Calculated properties

Calculations on an O atom (bonded to 1 Ga and 2 Zn; 2.99 Å from the defect) at an O vacancy holding one H (charge +1; as H on metal; the missing O was bonded to 1 In, 1 Ga and 1 Zn; nearest metals Ga at 1.5 Å, Zn at 2.4 Å, In at 3.3 Å, Zn at 3.4 Å and Zn at 3.4 Å) in reduced-density amorphous InGaZnO4 (ρ = 5.24 g cm⁻³) with HSE06 on r²SCAN geometries (remark: such values missed their lab check; a learned potential made the glass) yield a ¹⁷O quadrupole coupling constant (C_Q) of 4.98 MHz.